DFT results

Formula; Space group; System; Theory; Remark; Average inverse phonon lifetime due to defects at 2 THz [ns⁻¹]; Average inverse phonon lifetime due to defects at 3 THz [ns⁻¹]; Average inverse phonon lifetime due to defects at 4 THz [ns⁻¹]; Average inverse phonon lifetime due to defects at 6 THz [ns⁻¹]; Average inverse phonon lifetime due to defects at 8 THz [ns⁻¹]; Average inverse phonon lifetime due to defects at 12 THz [ns⁻¹]
4H-SiC; P63mc; Ag on Si's site, 4H polytype, hexagonal (h) Si site, neutral, 3 unpaired electrons, 1e20 defects/cm³; HSE06 (partly with r2SCAN force constants) + T-matrix and Boltzmann transport; "the same calculation in r2SCAN missed its lab check; leaves out scattering by the defect's spin or reorientation; from a small supercell, whose images affect the defect strongly"; 1.6; 36; 630; 53; 74; 100